First-principles data

Q: What does HSE06 hybrid DFT give for Al4Cu3Ag2Ti (Cm, No. 8)?
A: The calculated band gap is 0.00 eV.